Calculated properties

Within r2SCAN+rVV10, Pca2₁ HfO2 with Ca on 6.25% and Nb on 12.5% of the cation sites (stress-free, one quasi-random Hf26Nb4Ca2O64 cell, uniform polarization reversal with the polar and spacer layers swapping roles) (remark: not checked against measurements; another path to the same state is lower) is found to have a ferroelectric switching barrier of 67.9 meV per formula unit. Within DFT-r2SCAN, Zn/Ti co-substituted wurtzite Al0.75Sc0.25N with cation-site fractions of 8.33% Zn and 8.33% Ti (stress-free, one quasi-random Al28Sc12Ti4Zn4N48 cell, uniform polarization reversal through the layered hexagonal structure) (remark: not checked against measurements) is found to have a ferroelectric switching barrier of 87.8 meV per formula unit, an energy difference between the reversed and initial states at fixed dopant positions of 8.7 meV per formula unit and a ½ΔP on switching, c-axis component of 112.6 μC cm⁻². Pca2₁ ZrO2 with Ge on 3.12% and Ti on 3.12% of the cation sites (stress-free, one quasi-random Zr30GeTiO64 cell, uniform polarization reversal with oxygen crossing the cation planes, through Pbcm) was studied in HSE06 on r2SCAN+rVV10 geometries (remark: not checked against measurements), where its ferroelectric switching barrier equals 167.1 meV per formula unit. Within HSE06 on r2SCAN+rVV10 geometries, polar o-Hf0.75Zr0.25O2 with 6.25% of the cations replaced by Sr and 3.12% of the O sites left vacant as compensation (stress-free, one quasi-random Hf23Zr7Sr2O62 cell, uniform polarization reversal with oxygen crossing the cation planes, through Pbcm) (remark: not checked against measurements) is found to have a ferroelectric switching barrier of 158.3 meV per formula unit. Within DFT (LDA), polar orthorhombic (Pca21) Hf0.25Zr0.75O2 with Gd on 6.25% of the cation sites and compensating vacancies on 1.56% of the O sites (stress-free, one quasi-random Zr23Hf7Gd2O63 cell, uniform polarization reversal with oxygen crossing the cation planes, through Pbcm) (remark: not checked against measurements) is found to have a ferroelectric switching barrier of 135.6 meV per formula unit, an energy difference between the reversed and initial states at fixed dopant positions of 3.0 meV per formula unit and a ½ΔP on switching, c-axis component of 66.0 μC cm⁻². Hf0.25Zr0.75O2 (Pca2₁) doped with Ge at 3.12% of the cation sublattice (stress-free, one quasi-random Zr24Hf7GeO64 cell, uniform polarization reversal through the tetragonal structure) was studied in DFT-PBEsol (remark: not checked against measurements), where its ferroelectric switching barrier equals 30.4 meV per formula unit, its energy difference between the reversed and initial states at fixed dopant positions equals 0.0 meV per formula unit and its ½ΔP on switching, c-axis component equals 50.1 μC cm⁻². Pca2₁ ZrO2 with Mg on 3.12% and W on 3.12% of the cation sites (stress-free, one quasi-random Zr30MgWO64 cell, uniform polarization reversal with oxygen crossing the cation planes, through Pbcm) was studied in DFT (LDA) (remark: not checked against measurements), where its ferroelectric switching barrier equals 129.8 meV per formula unit, its energy difference between the reversed and initial states at fixed dopant positions equals -0.9 meV per formula unit and its ½ΔP on switching, c-axis component equals 67.2 μC cm⁻². wurtzite AlN with Ca on 4.17% of the cation sites and Ge on 4.17% of the cation sites (stress-free, one quasi-random Al44Ca2Ge2N48 cell, uniform polarization reversal through the layered hexagonal structure) was studied in HSE06 on r2SCAN+rVV10 geometries (remark: not checked against measurements), where its ferroelectric switching barrier equals 244.7 meV per formula unit. wurtzite AlN with Si on 2.08% of the cation sites and C on 2.08% of the anion sites (stress-free, one quasi-random Al47SiCN47 cell, uniform polarization reversal through the layered hexagonal structure) was studied in DFT (LDA) (remark: not checked against measurements), where its ferroelectric switching barrier equals 202.4 meV per formula unit, its energy difference between the reversed and initial states at fixed dopant positions equals 0.0 meV per formula unit and its ½ΔP on switching, c-axis component equals 136.9 μC cm⁻². polar Pca2₁ HfO2 with cation-site Al and anion-site H fractions of 3.12% and 1.56% respectively (stress-free, one quasi-random Hf31AlO63H cell, uniform polarization reversal with oxygen crossing the cation planes, through Pbcm) was studied in HSE06 on r2SCAN+rVV10 geometries (remark: not checked against measurements), where its ferroelectric switching barrier equals 193.6 meV per formula unit. Within DFT-r2SCAN, polar o-Hf0.5Zr0.5O2 with 6.25% of the cations replaced by Tm and 1.56% of the O sites left vacant as compensation (stress-free, one quasi-random Hf15Zr15Tm2O63 cell, uniform polarization reversal with the polar and spacer layers swapping roles) (remark: not checked against measurements; the band's highest image may be no saddle) is found to have a ferroelectric switching barrier of 48.7 meV per formula unit. Within HSE06 on r2SCAN+rVV10 geometries, ferroelectric orthorhombic ZrO2 (space group Pca21) with 3.12% of the anion sites occupied by S (stress-free, Zr32O62S2 cell, lowest unconstrained path found for polarization reversal in 32 formula units) (remark: not checked against measurements) is found to have a ferroelectric switching barrier of 34.9 meV per formula unit. Zn/W co-substituted wurtzite GaN with cation-site fractions of 37.5% Zn and 12.5% W (stress-free, one quasi-random Ga24Zn18W6N48 cell, lowest unconstrained path found for polarization reversal in 48 formula units) was studied in r2SCAN+rVV10 (remark: not checked against measurements; a structure has almost no gap, so the k-mesh may be too coarse), where its ferroelectric switching barrier equals 72.0 meV per formula unit. Pca2₁ ZrO2 with Y on 6.25% and V on 6.25% of the cation sites (stress-free, one quasi-random Zr28Y2V2O64 cell, lowest unconstrained path found for polarization reversal in 32 formula units) was studied in DFT (LDA) (remark: not checked against measurements; the path passes a structure below both polar states; its saddle is one of uniform reversal), where its ferroelectric switching barrier equals 3.6 meV per formula unit. HfO2 (Pca2₁) doped with Ce at 12.5% of the cation sublattice ((111) film at +2% biaxial strain, one quasi-random Hf28Ce4O64 cell, uniform polarization reversal through the tetragonal structure) was studied in DFT (LDA) (remark: not checked against measurements), where its ferroelectric switching barrier equals 38.6 meV per formula unit, its energy difference between the reversed and initial states at fixed dopant positions equals -2.8 meV per formula unit and its ½ΔP on switching, c-axis component equals 46.2 μC cm⁻². Within DFT-r2SCAN, HfO2 (Pca2₁) doped with Ti at 6.25% of the cation sublattice ((001) film at +2% biaxial strain, one quasi-random Hf30Ti2O64 cell, lowest unconstrained path found for polarization reversal in 32 formula units) (remark: not checked against measurements; the path passes a structure below both polar states; its saddle is one of uniform reversal) is found to have a ferroelectric switching barrier of 3.3 meV per formula unit. Li/Y co-substituted wurtzite ZnO with cation-site fractions of 4.17% Li and 4.17% Y (stress-free, one quasi-random Zn44Li2Y2O48 cell, uniform polarization reversal through the layered hexagonal structure) was studied in DFT-r2SCAN (remark: not checked against measurements), where its ferroelectric switching barrier equals 96.8 meV per formula unit, its energy difference between the reversed and initial states at fixed dopant positions equals -0.3 meV per formula unit and its ½ΔP on switching, c-axis component equals 81.1 μC cm⁻². Within DFT-PBEsol, polar orthorhombic (Pca21) Hf0.25Zr0.75O2 with Al on 6.25% of the cation sites and compensating vacancies on 1.56% of the O sites (stress-free, one quasi-random Zr23Hf7Al2O63 cell, uniform polarization reversal with the polar and spacer layers swapping roles) (remark: not checked against measurements) is found to have a ferroelectric switching barrier of 33.4 meV per formula unit, an energy difference between the reversed and initial states at fixed dopant positions of 24.7 meV per formula unit and a ½ΔP on switching, c-axis component of 41.8 μC cm⁻². Pca2₁ HfO2 with Al on 12.5% and Mo on 6.25% of the cation sites (stress-free, one quasi-random Hf26Al4Mo2O64 cell, uniform polarization reversal with oxygen crossing the cation planes, through Pbcm) was studied in HSE06 on r2SCAN+rVV10 geometries (remark: not checked against measurements), where its ferroelectric switching barrier equals 211.3 meV per formula unit. Within DFT-PBEsol, Na/Ga co-substituted wurtzite ZnO with cation-site fractions of 8.33% Na and 8.33% Ga (stress-free, one quasi-random Zn40Na4Ga4O48 cell, uniform polarization reversal through the layered hexagonal structure) (remark: not checked against measurements) is found to have a ferroelectric switching barrier of 83.6 meV per formula unit, an energy difference between the reversed and initial states at fixed dopant positions of 4.0 meV per formula unit and a ½ΔP on switching, c-axis component of 83.8 μC cm⁻². Within HSE06 on r2SCAN+rVV10 geometries, polar orthorhombic (Pca21) ZrO2 ((011) film at -1% biaxial strain, uniform polarization reversal with oxygen crossing the cation planes, through Pbcm) (remark: not checked against measurements) is found to have a ferroelectric switching barrier of 162.4 meV per formula unit. Within DFT-PBEsol, Sr/Hf co-substituted wurtzite AlN with cation-site fractions of 8.33% Sr and 8.33% Hf (stress-free, one quasi-random Al40Sr4Hf4N48 cell, uniform polarization reversal through the layered hexagonal structure) (remark: not checked against measurements) is found to have a ferroelectric switching barrier of 216.9 meV per formula unit, an energy difference between the reversed and initial states at fixed dopant positions of 23.5 meV per formula unit and a ½ΔP on switching, c-axis component of 122.4 μC cm⁻². polar o-Hf0.5Zr0.5O2 with 3.12% of the cations replaced by Ba and 1.56% of the O sites left vacant as compensation ((001) film at -1% biaxial strain, one quasi-random Zr16Hf15BaO63 cell, uniform polarization reversal through the tetragonal structure) was studied in r2SCAN+rVV10 (remark: not checked against measurements), where its ferroelectric switching barrier equals 66.9 meV per formula unit, its energy difference between the reversed and initial states at fixed dopant positions equals 55.4 meV per formula unit and its ½ΔP on switching, c-axis component equals 49.6 μC cm⁻². Li/Nb co-substituted wurtzite GaN with cation-site fractions of 16.7% Li and 16.7% Nb (stress-free, one quasi-random Ga32Li8Nb8N48 cell, uniform polarization reversal through the layered hexagonal structure) was studied in DFT-PBEsol (remark: not checked against measurements; a structure has almost no gap, so the k-mesh may be too coarse), where its ferroelectric switching barrier equals 157.7 meV per formula unit and its energy difference between the reversed and initial states at fixed dopant positions equals -5.6 meV per formula unit.